* RuTi (space group Pm3̄m, cubic), La dissolved, rich limits from the elemental reference phases or the onset of spontaneous vacancy formation, neglecting secondary compound phases: RPBE on r2SCAN geometries (remark: the same calculation in r2SCAN missed its lab check; may not be converged with the cell's size; this route is in doubt) equilibrium activation energy Q for diffusion via Ru vacancies in the Ru-rich limit, measured from its lowest-energy site 8.97 eV, equilibrium activation energy Q for diffusion via Ru vacancies in the Ti-rich limit, measured from its lowest-energy site 4.53 eV
* RuSi (space group Pm-3m), dissolved Y, rich limits set by the pure elements or spontaneous vacancies, ignoring other compounds: optB86b-vdW on r2SCAN geometries (remark: the same calculation in r2SCAN missed its lab check; may not be converged with the cell's size; this route is in doubt) equilibrium activation energy Q for diffusion via Ru vacancies in the Ru-rich limit, measured from its lowest-energy site 6.45 eV, equilibrium activation energy Q for diffusion via Ru vacancies in the Si-rich limit, measured from its lowest-energy site 4.65 eV